1. Y4SbAs2P [P2/m]: r2SCAN+rVV10 N(E_F) including spin-orbit coupling 0.09 per eV per atom
2. SrAcNiO4 [I4mm]: r2SCAN+U N(E_F) including spin-orbit coupling 0.13 per eV per atom
3. MoNb14Ta [P4/mmm]: r2SCAN N(E_F) including spin-orbit coupling 1.32 per eV per atom
4. Ta7P4 [C2/m]: r2SCAN N(E_F) including spin-orbit coupling 0.48 per eV per atom, cohesive energy with SOC 6.84 eV per atom